Calculated properties

1. Hf adatom on Zn(0001): r²SCAN+rVV10 dTS(ad–Zn), shortest, lowest-barrier hop 2.66 Å, height above the topmost atom of the clean surface at the saddle point of the lowest-barrier hop 2.07 Å, QTAIM (Bader) charge at the saddle point of the lowest-barrier hop 0.72 e, magnitude of the adatom's Hirshfeld magnetic moment (spin only) at the easiest hop's transition state 1.14 μ_B